Computed values

BN (boron nitride) (F-43m), complex of C incorporated on the N sublattice and O incorporated on the N sublattice (C_N–O_N), charge +1, spin 1/2, about C1 symmetry, nucleus: B with 3 N at 1.53 to 1.54 Å and 1 C at 1.72 Å, 1.72 Å from the atom with the most spin | DD-PBE0 on HSE06 geometries | isotropic ¹¹B hyperfine coupling constant: 21.0 MHz | axial part b of the boron-11 hyperfine tensor (where A∥ = a + 2b): 15.6 MHz | nuclear quadrupole coupling constant of ¹¹B: 1.04 MHz | spin-up minus spin-down electron count in the atom's Voronoi cell: 0.137 electrons